Computed values

K$_2$Pt(NO$_2$)$_3$Cl$_3$ (space group P2$_1$/m, #11) by r2SCAN => avg. Bader vol. (K) 20.5 Å3, avg. Bader vol. (Pt) 14.5 Å3, avg. Bader vol. (N) 7.6 Å3, avg. Bader vol. (Cl) 31.9 Å3, avg. Bader vol. (O) 15.5 Å3
VRuP (space group Pnma, #62) by r2SCAN => avg. Bader vol. (V) 10.0 Å3, avg. Bader vol. (Ru) 15.3 Å3, avg. Bader vol. (P) 14.4 Å3